Computed values

Formula, Space group, Case, Method, Remark, Result
GeBiSbSe4, "R3m, rhombohedral", "atomically thin sheet, 2 monolayers", HSEsol, "doubtful: the step to a band edge, which was taken from another method's bands, may not hold here", computed energy gap 0.00 eV
BaSrSn2O4, P21, -, PBEsol, -, mixing energy relative to BaSnO2 and SrSnO2 in the P21/c structure 15.02 meV atom⁻¹